DFT results

Calculations on the TiC-gated stack (high-k: 2.5 nm HfO$_2$, IL: 0.7 nm SiO$_2$) incorporating 2 N (O plane) and 4 Al (contact plane) with GGA-PBE yield a work of separation W$_{sep}$ of 4.82 J/m^2.

Calculations on the MoC metal gate on 2.8 nm of HfO$_2$ over 0.7 nm of SiO$_2$ with 1 aluminum atom(s) in the capping plane and with 3 oxygen-plane and 4 contact-plane sites vacant with PBEsol rigid separation yield a work of separation W$_{sep}$ of 7.84 J/m^2.